Simulation summary

Re2Al (space group I4/mmm, tetragonal), hop of a host Re atom into an adjacent Re vacancy, hop length 2.98 Å, hop vector (-1, 0, 0) in units of the lattice vectors a, b, c by RPBE (remark: not checked against measurements) => migration barrier 4.95 eV